Calculations on Cs2NiAl4Si2 [I4/mmm, #139] with PBEsol yield a volume per atom of 23.6 A^3/atom.
In experiments on V5O9 (P-1), the formation enthalpy is -3380.4 kJ/mol (298 K). Calculations on Magnéli phase V5O9 [P-1] with r2SCAN yield a ΔHf of -2.67 eV per atom.
Calculations on a (1 1 0)-oriented KLi2SbTe4 surface [I-42m, #121] with r²SCAN+rVV10 yield a surface formation energy of 0.34 J/m².
Calculations on Sr4PbO5 [I4, #79] with the study of doping limits (r²SCAN, against HSE06's band edges) yield a p-type pinning level E_pin − E_VBM of 0.41 eV and an EC − EF at the n-type doping limit of 1.85 eV.
Calculations on CoMnSiO4 [Pnma] with r²SCAN+U yield a ΔHf of -2.32 eV per atom.
With r²SCAN+D4, we obtain for Ti2N3H2 [R-3m] a compression modulus of 98 GPa.
With r2SCAN, we obtain for a (1 3 1)-oriented LaRu2SbN surface [Cmcm, #63] a work function φ of 3.84 eV.
With r2SCAN, we obtain for perovskite-type CdVO3 a density ρ of 6.65 g/cc, an energy relative to competing phases of 44 meV/atom, an E_coh of 4.94 eV per atom and a density of states at the Fermi level of 0.26 per eV per atom.
With r2SCAN, we obtain for TlCa2W2ReO12 [C2/c] a compression modulus of 50 GPa.
Calculations on Cs8K4SiTe3F10 [I4/mmm, #139] with HSE06 yield a volume per atom of 29.4 A^3/atom.
With r2SCAN, we obtain for BeGeAs2 [Pna21, #33] a volume per atom of 19.8 A^3/atom.
Calculations on Cm3TaO7 [Cmcm, #63] with r²SCAN+rVV10 yield an electron effective mass for density of states calculations of 5.43 m_0, a density of states effective mass of holes mdh of 25.10 m_0, a smallest vertical gap to the next band up among states near the conduction band edge of 0.00 eV, an electron effective mass in the lightest direction of 1.28 m_0, an electron effective mass in the heaviest direction of 5.71 m_0 and an abs(Ec↑ − Ec↓) of 0.00 eV.
Calculations on FeV2O4 [Fd-3m, #227] with r2SCAN yield a shear modulus G of 68 GPa and an E-modulus of 182 GPa.
With a learned potential, on a structure that the potential relaxed and DFT didn't, we obtain for Hf2B2O7 [Cm, #8] a volume of the MLFF-optimized structure without DFT optimization of 10.32 A^3/atom, a formation energy from a machine-learning potential on its own relaxed structure without DFT relaxation of -3.235 eV per atom and a ML-potential decomposition energy (negative if stable, structure relaxed by the potential and not by DFT) of 143 meV/atom.
With r2SCAN, we obtain for CoNiSn [P63/mmc, #194] a compression modulus of 150 GPa.
With derived from r²SCAN, and from the RPA on the lowest face (on RPBE's orbitals, with r²SCAN's relaxation), we obtain for delafossite CuAlO2 [R-3m, #166] a RPA Griffith toughness of 0.7 MPa √m.